First-principles data

Compound	Case	Method	Remark	Result
Ru(0001)-p(2×2)-O (θ = 1/4, hcp sites)	surface Ru atom (bonded to O and 9 Ru, and to Pt of the adsorbate; 1.1 Å below the adsorbate-free surface's top heavy atom; one of 2 alike) beside the adsorbed product of the step Pt(MeCp)Me3 → Pt(MeCp)Me2* + Me*, areal coverage of 0.99 per square nanometer	PBEsol ΔSCF on r2SCAN+rVV10 geometries	its lab check passed, but had no case like this; the product may have lower forms	core-level Ru 3d5/2 binding energy (from the Fermi level, calibrated to one measured line) 280.19 eV; core-level Ru 3d5/2 binding-energy shift (relative to the substrate's own line) 0.20 eV
clean RuAl(110)	surface Ru atom (bonded to H, 6 Al and 4 Ru, and to C of the adsorbate; level with the adsorbate-free surface's top heavy atom) beside reacted Sn(NMe2)4 (split into C6H18N3Sn (on Al and Ru) and C2H6N (on Al and Ru)), areal coverage of 1.00 per square nanometer	r2SCAN ΔSCF on r2SCAN+rVV10 geometries	its lab check passed, but had no case like this; its calibration, in a metal, may not carry over; other products may be lower	core-level Ru 3d5/2 binding energy (from the Fermi level, calibrated to one measured line) 278.57 eV